DFT results

Within AM05+U, a Fe-for-Si substitution (site 3 of 3) in δ-SrSiO<sub>3</sub> (1 in 6) is found to have a net spin moment of the cell of 4 μB and a largest spin moment on one atom of 3.627 μB. a CuMoO<sub>4</sub>-III(001) slab (17.4 Å film) was studied in PBEsol (remark: not the ground state), where its density of states within about 0.2 eV of the Fermi level equals 0.257 states/eV per atom and its spin polarisation near the Fermi level equals -20.33 %. Within PBEsol, a Mg<sub>2</sub>HfGa<sub>5</sub>(100) slab in I4/mmm (4.0 Å film) is found to have a work function of 3.98 eV. MnGaGe in P4/nmm was studied in LDA, where its density of states within about 0.4 eV of the Fermi level equals 0.663 states/eV per atom, its spin polarisation near the Fermi level equals -47.07 % and its largest spin moment on one atom equals 1.466 μB. As measured, it has an ordered moment of 1.66 μB (Cu2Sb type, for Mn, M(I) site). Within r2SCAN, a TaRu<sub>2</sub>Fe(110) slab in Fm-3m (8.6 Å film) is found to have a surface energy of 2.79 J/m². Within HSE06, a Ga-for-Ge substitution (site 1 of 2) in La<sub>8</sub>Ge<sub>5</sub>Bi in I-4 (1 in 10) is found to have a density of states within about 0.4 eV of the Fermi level of 0.470 states/eV per atom. Within r2SCAN, SnZnGe<sub>2</sub>O<sub>6</sub> in C2/c is found to have a calculated band gap of 2.67 eV. Within MACE-MPA-0 (machine-learned potential), ScZr<sub>2</sub>Co in Pnma is found to have an energy of formation of -0.20 eV per atom. a SrV<sub>2</sub>O<sub>6</sub>(010) slab in C2/m (3.6 Å film) was studied in HSE06, where its calculated smallest direct gap equals 3.940 eV. Within r2SCAN-L, Zr2Zn2GaAl in P-6m2 (remark: doubtful: it includes the strain energy of another functional's geometry) is found to have an energy of formation of -0.48 eV per atom. Within HSE06+D3, TiBrCl in Cm is found to have a density of 4.304 g/cm³, a mean distance to the nearest neighbour of 2.484 Å, a lattice constant a of 5.733 Å, a lattice constant b of 9.925 Å, a lattice constant c of 6.858 Å and a β of the conventional cell of 104.5 °. Within PBEsol, a neutral In monovacancy in Au<sub>3</sub>In in Pm-3m (32-atom cell, Au-rich) (remark: doubtful) is found to have a defect formation energy of 0.24 eV. Within MACE-MPA-0 (machine-learned potential), Y<sub>3</sub>CuGa<sub>2</sub>Al<sub>3</sub> in P-62m is found to have a bulk modulus of 77 GPa. A F-for-O substitution (1-fold site) in SrCaS<sub>2</sub>O<sub>8</sub> in P-3m1 (1 in 24) was studied in r2SCAN+D3(BJ)-ATM, where its net spin moment of the cell equals 1 μB and its largest spin moment on one atom equals 0.242 μB. A neutral Pd monovacancy (next to 2 Ni, 2 Pd and 6 Si) in IrPd<sub>3</sub>Ni<sub>4</sub>Si<sub>8</sub> in Cm (32-atom cell, from the pure elements) was studied in LDA (remark: doubtful: it includes the strain energy of another functional's geometry), where its defect formation energy equals 2.42 eV. Zr<sub>4</sub>Cr<sub>2</sub>Ti<sub>5</sub>Mn in Amm2 was studied in HSE06, where its density of states within about 0.4 eV of the Fermi level equals 0.796 states/eV per atom. Within HSE06, an Ag-for-Cu substitution in Pt<sub>4</sub>Cu<sub>2</sub>Al<sub>9</sub> in P-1 (1 in 4) is found to have a density of states within about 0.4 eV of the Fermi level of 0.182 states/eV per atom. Within HSE06, neutral Ba on the Zn site in Ba<sub>3</sub>ZnO<sub>4</sub> in R-3c (32-atom cell) is found to have a calculated widest gap near the Fermi level of 3.460 eV and a calculated gap between filled and empty levels of 3.460 eV. Within r2SCAN, Si substituting for Ge (site 1 of 3) in La2Ni3AlGe4 in C222 (1 in 12) is found to have a lattice constant a of 5.880 Å, a lattice constant b of 5.881 Å, a lattice constant c of 10.17 Å, a mean distance from the doped site to its 4 nearest neighbours of 2.348 Å and a change in volume per atom of -0.511 %. Within r2SCAN, a Ga-for-Be substitution (site 2 of 2) in Be<sub>2</sub>SnSiAs<sub>4</sub> in I-4 (1 in 10) is found to have a substitution energy of 0.94 eV. Within WC, Ti<sub>7</sub>Al in Fm-3m is found to have a density of states within about 0.4 eV of the Fermi level of 1.523 states/eV per atom. A two-dimensional crystal of ordered Zr<sub>0.6</sub>Ti<sub>0.4</sub>S<sub>2</sub> in C2/m (2 layers) was studied in HSE06+D3(BJ), where its ionization potential equals 6.80 eV. Sc<sub>3</sub>As<sub>2</sub>S in Immm was studied in LDA, where its density of states within about 0.2 eV of the Fermi level equals 0.311 states/eV per atom. Within r2SCAN, a Ba<sub>2</sub>SrAg(010) slab in Pnma (11.1 Å film) is found to have a surface energy of 0.37 J/m². Within r2SCAN+D3(BJ), a neutral Al monovacancy (next to 4 S) in AlPS<sub>2</sub>Se<sub>2</sub> in P222 (24-atom cell) is found to have a net spin moment of the cell of 1 μB and a largest spin moment on one atom of 0.281 μB. Within HSE06, La3Ti2N6 in I4/mmm is found to have a calculated band gap of 0.00 eV. a Zr<sub>2</sub>BiO<sub>2</sub>(101) slab in I4/mmm (3.5 Å film) was studied in rMS-RPBEl, where its density of states within about 0.2 eV of the Fermi level equals 0.370 states/eV per atom. Within r2SCAN, an InAu<sub>3</sub>Sn(100) slab in Pmmn (7.4 Å film) is found to have a mean distance to the nearest neighbour of 2.767 Å, a distance between the film's outermost nuclei of 6.167 Å and a shortest distance between two atoms of 2.742 Å. Within HSE06, a Br-for-Cl substitution in Cs<sub>2</sub>NaUCl<sub>6</sub> in Fm-3m (1 in 18) (remark: doubtful) is found to have a calculated gap between filled and empty levels of 2.935 eV. A neutral Mn monovacancy (next to 12 Mn) in Mn<sub>7</sub>Fe in Fm-3m (32-atom cell) was studied in BEEF-vdW (remark: doubtful), where its density of states within about 0.4 eV of the Fermi level equals 1.450 states/eV per atom, its spin polarisation near the Fermi level equals -3.75 %, its net spin moment of the cell equals 2.94 μB and its largest spin moment on one atom equals 1.409 μB. Within PBEsol, a (001) thin film of MnAl<sub>2</sub>Ge (about 8 Å thick (on the ordered crystal's own axes), with In for the outermost Al) is found to have a work function of 4.29 eV. a CrB-type HfAl(110) slab (12.3 Å film) was studied in r2SCAN, where its density of states within about 0.2 eV of the Fermi level equals 0.832 states/eV per atom.